Calculated properties

monoclinic bismuth pyrotitanate(110) surface [C2/m], 5.6 Å thin film
functional: HSE06
calculated band gap: 3.48 eV
expt.: bulk Bi2Ti2O7 (pyrochlore, Fd-3m): band gap = 2.8 eV (approximate)

triclinic Sn2Si5 [P1]
functional: LDA
density of states within about 0.4 eV of the Fermi level: 0.091 states/eV per atom

LuScO2 [R-3m]
functional: MACE-MPA-0 (machine-learned potential)
energy of formation: -3.07 eV per atom

tetragonal Mg5STe4 [I-4m2]
functional: HSE06
calculated smallest direct gap: 3.033 eV